Calculated properties

- polar orthorhombic ZrO$_2$ (space group 29) with cation-site Mg at 3.12% and compensating O vacancies on 1.56% of the O sublattice, clamped to the polar phase's (001) plane at +3% biaxial strain, in its own lowest orientation, one quasi-random Zr31MgO63 cell: DFT (PBEsol) (remark: not checked against measurements) energy relative to the polar o-phase (Pca2_1) film -21.1 meV per formula unit
- silicon, H–Fe complex (H$_{i}$–Fe$_{i}$), charge 0, spin 3/2, about Cs symmetry, nucleus: Si with 4 Si at 2.36 to 2.39 Å, 2.94 Å from the atom with the most spin: r2SCAN on HSE06 geometries (remark: the isotropic part lacks core polarization) isotropic HFCC of ²⁹Si -11.7 MHz, anisotropic HF interaction constant b for ²⁹Si (defined by A∥ = a + 2b) -0.82 MHz
- β-Si3N4 (P63/m), Ti on Si's site next to interstitial H, charge -2, Cs symmetry, local vibrational mode: the 2nd highest of 7: PBEsol at r2SCAN's lattice harmonic frequency calculated in the 84-atom host supercell with one k-point 1569 1/cm
- Hf$_2$Si$_2$O$_5$N$_2$ in non-crystalline form, reaction Hf-O + H2O → Hf-OH + H-O of one molecule with one Hf-O bond, at one 2.36 Å bond picked as typical, with the attacked Hf bonded to 6 O and 1 N, and the leaving O to 3 Hf at angles of 91° and 124° to the bond: r2SCAN+rVV10 (remark: a learned potential made the glass; other bonds change too) ZPE correction to the TS energy (relative to the gas-phase molecule and the empty glass) 0.02 eV, ΔZPE of reaction (vs. free molecule + bare glass) 0.12 eV